First-principles data

substrate-free (10-10) slab of 4 cation planes cut from hexagonal La2O3 (space group P-3m1), 5 H2O adsorbed per side per 48 Å², (2×1) surface unit cell, indices of the 3.9 × 3.9 × 6.1 Å bulk cell by r²SCAN+rVV10 (remark: not checked against measurements) => surface stress along the cell's 7.86 Å edge (positive if tensile) 2.19 N/m, surface stress perpendicular to the cell's 7.86 Å edge (positive if tensile) -1.05 N/m, magnitude of the shear surface stress along the cell's 7.86 Å edge 0.18 N/m